GW (G0W0 from r²SCAN) predicts that BaGeK2SSe3 in #1 (at the lattice parameters of BaAg2GeSSe3) has a theoretical band gap of 3.06 eV.

r²SCAN gives Ca4SSb2 in #122 (-0.5% isotropic strain within the (001) plane) a theoretical lowest direct bandgap of 1.438 eV.

GGA-PBEsol predicts that SiTaV in #189 has a DOS near EF (about ±0.2 eV) of 1.121 states/eV per atom, a spin polarization near EF of -16.55 % and a maximum local spin moment of 0.319 μ_B.

r²SCAN predicts that Ag2V3 in #139 has an elastic stiffness c33 of 154.9 GPa, an elastic stiffness c44 of 56.11 GPa, a Voigt-Reuss-Hill Poisson ratio ν_VRH of 0.349, a speed of sound (longitudinal, polycrystalline) of 5.024 km/s, a transverse elastic wave velocity in the polycrystal of 2.421 km/s and a Debye temperature from elastic constants of 329.5 K.

BEEF-vdW gives CoPd2 in Immm (spins parallel) a net spin moment of 0.88 μ_B/atom.

HSE gives Mo2RuTaW2 in #139 a DOS near EF (about ±0.4 eV) of 0.712 states/eV per atom.

HSE gives CaMnPd in #74 (remark: not the ground state; doubtful: it includes the strain energy of another functional's geometry) an E_form of -0.39 eV/atom.

GGA-PBEsol predicts that NiO4V in #12 (uniaxial strain ε = +1.5% along [010]) has a theoretical band gap of 0.00 eV.